Simulation summary

| Crystal | Symmetry | Theory | Remark | Result |
|---|---|---|---|---|
| MnNi<sub>4</sub>Zn<sub>5</sub> | #123 | r2SCAN | metallic, and in good metals electrons carry most of the heat | ratio of bulk to shear moduli (K/G) 2.41; P-wave velocity V<sub>P</sub> 5.05 km/s; transverse wave speed c<sub>T</sub> 2.61 km/s; average sound velocity 2.92 km/s; Debye characteristic temperature 379 K; minimum phonon thermal conductivity 1.1 W m-1 K-1 |
| NaCl-type yttrium antimonide | - | r2SCAN+rVV10 | - | avg. Bader charge (Y) 1.74 e; avg. Bader charge (Sb) -1.74 e |
| CrPd<sub>5</sub>Cu<sub>4</sub> | #123 | r2SCAN | - | elastic shear modulus 47.3 GPa; Young's modulus E 130 GPa; Poisson ratio 0.37; ρ<sub>calc</sub> 10.3 g/cc; bulk modulus B 167 GPa; universal anisotropy index (5G_V/G<sub>R</sub> + K<sub>V</sub>/K<sub>R</sub> − 6) 8.1 |
| Mg2SnI6 | C2/m | r2SCAN+rVV10 shifted to the HSE06 gap | - | n<sub>∞</sub> 2.27; high-frequency dielectric constant 5.17; index of refraction n for 589 nm light 2.42; birefringence in the long-wavelength limit 0.095; optical anisotropy Δn (589 nm) 0.118; Abbe number 10 |
| Tl<sub>2</sub>Ag<sub>2</sub>HfSe<sub>4</sub> | #12 | r2SCAN+rVV10 | - | formation enthalpy -0.7 eV/atom |
| Ge2TeSe | R3m | r2SCAN+rVV10 | - | elastic stiffness C11 77.4 GPa; elastic stiffness C12 31.0 GPa; elastic stiffness C13 17.8 GPa; elastic stiffness C33 28.9 GPa; elastic stiffness C44 11.5 GPa; elastic stiffness C14 -3.4 GPa |
| C<sub>20</sub>H<sub>16</sub>ClNO | #2 | r2SCAN with spin–orbit coupling | - | valence-band spin splitting 0.00 meV; spin-splitting parameter α of the valence band 0.00 eV Å; conduction band spin-splitting energy 0.00 meV; linear spin-splitting coefficient of the conduction band 0.00 eV Å |
| Ca<sub>4</sub>Ti<sub>4</sub>O<sub>11</sub> | #6 | r2SCAN+U | - | m*<sub>h</sub> (7° off [10−1]) 5.5 mₑ; hole effective mass along [010] 5.9 mₑ; m*<sub>h</sub> (6° off [101]) 8.2 mₑ |